Crystal, Space group, System, Functional, Result
Sn2GeSiO8, Pm, +1.5% biaxial strain in the (001) plane, GW (G0W0@PBE), theoretical band-gap energy 2.6 eV
InGaAl2N4, P-6m2, at 6 GPa, r2SCAN, length of lattice vector a 3.429 Å; c lattice constant 8.807 Å; theoretical density 5.453 g/cm^3; average nearest-neighbour interatomic distance 1.980 Å; shortest In–neighbor distance in the first coordination shell 1.980 Å; distance from In to its farthest first-shell neighbor 1.980 Å